{"formula": "AgLa₂Li₅Y₄", "sg": "I4/mmm", "xc": "r2SCAN", "D(E) averaged from about 0.4 eV below to about 0.4 eV above E_F [states/eV per atom]": 1.049}
{"formula": "C₂SiV", "sg": "P3m1", "case": "uniaxial [112̄0] strain of -1%", "xc": "r2SCAN", "D(E) averaged from about 0.4 eV below to about 0.4 eV above E_F [states/eV per atom]": 0.348, "strain energy [meV/atom]": 1.168, "axial stress under uniaxial loading (tensile positive) [GPa]": -3.501}